DFT results

[rMS-RPBEl] V6WMo (#123): calculated band gap = 0.0 eV
[PBEsol0+SOC] wulfenite (PbMoO4) (#88): calculated band gap = 4.2 eV
[revTPSS] PbBrI (#166): calculated band gap = 2.3 eV
[DFT-HSE06] Nb3Mo3IrAl (#146): calculated band gap = 0.0 eV
[HISS] In5N2PAs2 (#160), +1.6% biaxial strain in the (0001) plane: calculated band gap = 0.0 eV
[DFT-HSE06] TiAuIn (#216), +2% biaxial strain in the (001) plane: calculated band gap = 0.6 eV
[DFT-HSE06] SbPO4 (#63): calculated band gap = 5.0 eV
[r²SCAN+rVV10] TaNi2Si2 (#139): calculated band gap = 0.0 eV
[r²SCAN-L] TiVSi2C4 (#6): calculated band gap = 0.0 eV
[DFT-PBEsol] Ti6NbMoGe4 (#12): calculated band gap = 0.0 eV
[rVV10] CuS (#59): calculated band gap = 0.0 eV
[TASK] rock-salt HgS (#225): calculated band gap = 0.0 eV; vs expt.: HgS (hexagonal, P3121): band gap 2.0 eV (300 K)